Computed values

## two-dimensional GeS monolayer with the SnS-type lattice, at -1% biaxial strain, uniform polarization reversal at fixed lattice, at the transition state
r²SCAN+rVV10 results
remark: not checked against measurements
d_min(Ge–S) for Ge with CN = 5: 2.33 Å
d_max(Ge–S) for 5-coordinated Ge: 3.34 Å

## gaseous Ge(SMe)4⁺, doublet, cation of: tetrakis(methanethiolato)germane
ωB97X-D3(BJ) results
shortest Ge–S bond length (central atom to ligand): 2.155 Å
maximum Ge–S distance (central atom to ligand): 2.239 Å
smallest S–Ge–S bond angle: 80 deg
θ_max(S–Ge–S): 120 deg